Simulation summary

free-standing (111)-cut slab of Pbca TiO2 (brookite) containing 4 layers of metal atoms, orientation given for a 9.2 × 5.4 × 5.1 Å bulk cell, each surface carrying 7 adsorbed H2O per 74 Å²
functional: PBEsol on r²SCAN+rVV10 geometries
remark: not checked against measurements; these methods wrongly put other TiO2 phases below rutile
energy relative to bulk rutile (P42/mnm) and isolated H2O at 0 K: -197.1 meV per cation
total energy of the uncleaved crystal relative to that of bulk rutile (space group P42/mnm): -41.9 meV per cation